Computed values

[LAK + a Boltzmann-Landauer line model] a polycrystalline C54 TiSi2 interconnect line with a 2 nm nonconducting liner, trench twice as deep as wide, 295 K, diffuse walls, grains as long as the conductor is wide (remark: not checked against measurements; some of the line model's inputs missed their lab checks): line resistance (10 nm trench width) = 5330 Ω/μm, line resistance (15 nm trench width) = 1180 Ω/μm, line resistance (20 nm trench width) = 465 Ω/μm, line resistance (50 nm trench width) = 36.6 Ω/μm
[r2SCAN + a Boltzmann-Landauer line model] a polycrystalline fcc Ir interconnect line with a 1 nm nonconducting liner, trench twice as deep as wide, 295 K, diffuse walls, grains as long as the conductor is wide (remark: not checked against measurements; some of the line model's inputs missed their lab checks; the functionals differ widely on the bulk resistivity): line resistance (8 nm trench width) = 2110 Ω/μm, line resistance (10 nm trench width) = 1020 Ω/μm, line resistance (15 nm trench width) = 299 Ω/μm, line resistance (20 nm trench width) = 134 Ω/μm, line resistance (50 nm trench width) = 13.5 Ω/μm, line resistance (12 nm trench width) = 577 Ω/μm
[LAK + a Boltzmann-Landauer line model] polycrystalline fluorite NiSi2 interconnect line with a 1 nm nonconducting liner, trench twice as deep as wide, 295 K, diffuse walls, grain length a third of the conductor's width (remark: not checked against measurements; some of the line model's inputs missed their lab checks; the grain boundaries' resistance may not be converged): line resistance (12 nm trench width) = 6790 Ω/μm